ωB97M-V//ωB97X-D3(BJ) predicts that gaseous RuOI (name: iodooxoruthenium) (remark: a ground state's spin is unsure) has a ΔE_relax (anion, neutral geometry → anion geometry) of -0.39 eV.
ωB97M-V//ωB97X-D3(BJ) gives gaseous XeF (name: xenon monofluoride) an adiabatic minus vertical energy of the anion (relaxed anion is a loose complex of fragments) of -0.40 eV.
ωB97M-V//ωB97X-D3(BJ) gives gaseous GeCl3(OtBu) (name: (tert-butoxy)trichlorogermane) a ΔE_relax (anion, neutral geometry → anion geometry) of -1.47 eV.
ωB97M-V//ωB97X-D3(BJ) gives gaseous TiBr2 (name: titanium dibromide) (remark: a ground state's spin is unsure) a ΔE_relax (anion, neutral geometry → anion geometry) of 0.05 eV.
ωB97M-V//ωB97X-D3(BJ) predicts that gaseous TeCl(NEtMe) (name: chloro(ethylmethylamido)tellurium) has a ΔE_relax (anion, neutral geometry → anion geometry) of -1.23 eV.
ωB97M-V//ωB97X-D3(BJ) gives gaseous W(CO)2 (name: dicarbonyltungsten) (remark: spin-contaminated) a ΔE_relax (anion, neutral geometry → anion geometry) of -0.03 eV.
ωB97M-V//ωB97X-D3(BJ) predicts that gaseous FeI(CO)3 (name: tricarbonyliodoiron) (remark: a ground state's spin is unsure; spin-contaminated) has a ΔE_relax (anion, neutral geometry → anion geometry) of -1.20 eV.
ωB97M-V//ωB97X-D3(BJ) gives gaseous Ge(O)H2 (name: dihydridooxogermanium) a ΔE_relax (anion, neutral geometry → anion geometry) of -0.57 eV.
ωB97M-V//ωB97X-D3(BJ) gives gaseous GeCl4(NH3) (name: amminetetrachlorogermanium) an adiabatic minus vertical energy of the anion (relaxed anion is a loose complex of fragments) of -1.30 eV.
ωB97M-V//ωB97X-D3(BJ) gives gaseous RuF (name: ruthenium monofluoride) (remark: not a one-electron transition, so may not be a spectrum's first strong band) a ΔE_relax (anion, neutral geometry → anion geometry) of -0.05 eV.
ωB97M-V//ωB97X-D3(BJ) predicts that gaseous ZrF(OH) (name: fluoro(hydroxo)zirconium) (remark: a ground state's spin is unsure) has a ΔE_relax (anion, neutral geometry → anion geometry) of -0.07 eV.
ωB97M-V//ωB97X-D3(BJ) predicts that gaseous SeO2Br (name: bromodioxoselenium) has a ΔE_relax (anion, neutral geometry → anion geometry) of -0.51 eV.
ωB97M-V//ωB97X-D3(BJ) predicts that gaseous MnI2 (name: manganese diiodide) has a ΔE_relax (anion, neutral geometry → anion geometry) of -0.02 eV.
ωB97M-V//ωB97X-D3(BJ) predicts that gaseous SnF4(CO) (name: carbonyltetrafluorotin) has an adiabatic minus vertical energy of the anion (relaxed anion is a loose complex of fragments) of -1.33 eV.
ωB97M-V//ωB97X-D3(BJ) predicts that gaseous IrOF4 (name: tetrafluorooxoiridium) (remark: spin-contaminated) has a ΔE_relax (anion, neutral geometry → anion geometry) of -0.84 eV.
ωB97M-V//ωB97X-D3(BJ) gives gaseous TiCpCl (name: chloro(cyclopentadienyl)titanium) (remark: a ground state's spin is unsure) a ΔE_relax (anion, neutral geometry → anion geometry) of -0.05 eV.